Simulation summary

With DFT-LDA, we obtain for the (0 0 1) facet of Ti5O2 in C2/c, monoclinic (5.4 Å film) a density of states within about 0.2 eV of the Fermi level of 0.993 states/eV per atom.